DFT results

compound  system  theory  remark  result
SiH2F adsorbed on Si-terminated NiSi2(111)  -  optB88-vdW//rev-vdW-DF2  the same calculation in rev-vdW-DF2 missed its lab check  formation energy E_f with respect to gaseous HF, SiH₄ and H₂ -1.82 eV
interstitial Cl in amorphous In-Ga-Zn oxide (In:Ga:Zn = 4:2:3)  at a site where it rests at charge -1 as a chloride ion, with Cl bonded to Zn at 2.56 Å, In at 2.60 Å, Zn at 2.82 Å, In at 2.98 Å, Fermi level at the conduction band minimum, against ½Cl2  HISS  a learned potential made the glass; not checked against measurements; one site in one model; includes a lasting rearrangement of the glass  defect formation energy, q = -1 -0.85 eV
homoepitaxial Ir adatom on fcc Ir(110)  in a larger cell of 160 sites, ideal cut  RPBE  not checked against measurements  energy of formation relative to the bulk 0.61 eV
interstitial molecular H₂ in amorphous In-Ga-Zn-O with In:Ga:Zn of 1:4:1  mean over sites beside voids, Fermi level at the conduction band minimum, against H2 gas  DFT-HSE06  a learned potential made the glass; not checked against measurements  defect formation energy for undissociated H₂ at charge 0 0.30 eV
AlCpI adsorbed on Al-terminated γ-TiAl(110)  -  optB88-vdW//rev-vdW-DF2  the same calculation in rev-vdW-DF2 missed its lab check  formation energy taking Al(s), CH₄(g), HI(g) and H₂(g) as the reference states 2.98 eV
CCCHCCF₂ adsorbed on Al-terminated theta-CuAl₂(001)  -  optB88-vdW//rev-vdW-DF2  the same calculation in rev-vdW-DF2 missed its lab check  formation energy E_f with respect to gaseous CH₄, HF and H₂ 7.67 eV
fluorine-on-oxygen substitutional defect in amorphous indium-gallium-zinc oxide (In:Ga:Zn molar ratio of 2:1:3)  at an O site originally bonded to In at 2.15 Å, In at 2.18 Å, In at 2.22 Å, In at 2.28 Å, Fermi level at the conduction band minimum, against ½F2 and ½O2  DFT-HSE06  a learned potential made the glass; not checked against measurements; one site in one model  defect formation energy, q = +1 -1.42 eV
SiHOH adsorbed on Mo(321)  -  rev-vdW-DF2  this method missed its lab check; some starts fell apart, so it may be short-lived  formation energy E_f with respect to gaseous H₂O, SiH₄ and H₂ -2.92 eV